When NiPtAl2 (P4/mmm) is calculated with r²SCAN, from the Fermi surface, the average plasma frequency ωp is 7.10 eV. When strontium copper antimonide (SrCu3Sb2) (C2/m) is calculated with r²SCAN, from the Fermi surface, the average plasma frequency ωp is 3.18 eV. When MnCo8 (I4/mmm) is calculated with r²SCAN, from the Fermi surface, the average plasma frequency ωp is 6.26 eV. We ran r²SCAN, from the Fermi surface on CaAl3 intermetallic (P63/mmc) and found that its average plasma frequency ωp is 4.21 eV.